{"formula": "(101) face of alpha-cristobalite SiO2 carrying 4.9 hydroxyls per square nanometre as single silanols", "case": "Hf atom (in C10H12HfLaO3; bonded to 3 O, and to 2 O of the surface) of the adsorbed product of the step Hf-O-H* + LaCp3 → Hf-O-La(C5H5)2* + CpH (earlier: HfCl4 binds at O-H and loses Cl as HCl, then H2O replaces the grafted group's Cl with OH, releasing HCl (three times)), coverage = 0.61/nm2", "xc": "r2SCAN ΔSCF on r2SCAN+rVV10 geometries", "remark": "not checked against measurements; the product may have lower forms; less sure for a transition metal in a compound", "initial-state contribution to the Hf 4f7/2 core-level shift relative to Hf bonded to 4 Cl in gas-phase HfCl4 [eV]": -1.34}
{"formula": "fluorinated monoclinic HfO2(-111) surface (18.3 F/nm²)", "case": "surface Hf atom (bonded to 4 O and 4 F; 2.4 Å below the adsorbate-free surface's top heavy atom) beside reacted AlMe3 (split into CH3Al (on F) and C2H6 (with no bond to the surface)), coverage = 0.76/nm2", "xc": "r2SCAN ΔSCF on r2SCAN+rVV10 geometries", "remark": "its lab check passed, but had no case like this; the surface is metastable, as it has a lower form; other products may be lower; less sure for a transition metal in a compound", "initial-state component of the Hf 4f7/2 binding energy shift with respect to the substrate line [eV]": -0.15}
{"formula": "Si(100)-(2×1) with two H atoms per dimer, one at each end", "case": "Hf atom (in Cl3Hf; bonded to 3 Cl, and to Si of the surface) of the adsorbed product of the step Si-H* + HfCl4 → Si-HfCl3* + HCl, coverage = 0.85/nm2", "xc": "r2SCAN ΔSCF on r2SCAN+rVV10 geometries", "remark": "not checked against measurements; the product may have lower forms; less sure for a transition metal in a compound", "initial-state contribution to the Hf 4f7/2 core-level shift relative to Hf bonded to 4 Cl in gas-phase HfCl4 [eV]": -0.45}
{"formula": "bare GaAs(110)", "case": "Hf atom (bonded to 4 Cl, and to 2 As and Ga of the surface) of intact adsorbed HfCl4, coverage 0.74 per nm²", "xc": "r2SCAN ΔSCF on r2SCAN+rVV10 geometries", "remark": "not checked against measurements; less sure for a transition metal in a compound", "initial-state contribution to the Hf 4f7/2 core-level shift relative to Hf bonded to 4 Cl in gas-phase HfCl4 [eV]": -0.05}
{"formula": "β-Si3N4(0001) surface with 6.0 OH and 6.0 NH groups per nm²", "case": "Hf atom (in Cl3Hf; bonded to 3 Cl, and to O of the surface) of the adsorbed product of the step O-H* + HfCl4 → O-HfCl3* + HCl, coverage = 0.67/nm2", "xc": "r2SCAN ΔSCF on r2SCAN+rVV10 geometries", "remark": "not checked against measurements; the surface is metastable, as it has a lower form; the product may have lower forms; less sure for a transition metal in a compound", "initial-state contribution to the Hf 4f7/2 core-level shift relative to Hf bonded to 4 Cl in gas-phase HfCl4 [eV]": -0.02}
{"formula": "bare (0001) surface of α-Al2O3", "case": "Hf atom (in HfI3; bonded to 3 I, and to 3 O of the surface) of reacted HfI4 (split into HfI3 (on Al and O) and I (on Al)), coverage = 0.73/nm2", "xc": "r2SCAN ΔSCF on r2SCAN+rVV10 geometries", "remark": "not checked against measurements; other products may be lower; less sure for a transition metal in a compound", "initial-state contribution to the Hf 4f7/2 core-level shift relative to Hf bonded to 4 I in gas-phase HfI4 [eV]": 0.06}
{"formula": "clean InP(110)", "case": "Hf atom (in Cl3Hf; bonded to 3 Cl, and to P of the surface) of the adsorbed product of the step HfCl4 → HfCl3* + Cl*, coverage = 0.68/nm2", "xc": "r2SCAN ΔSCF on r2SCAN+rVV10 geometries", "remark": "not checked against measurements; the product may have lower forms; less sure for a transition metal in a compound", "initial-state contribution to the Hf 4f7/2 core-level shift relative to Hf bonded to 4 Cl in gas-phase HfCl4 [eV]": 0.11}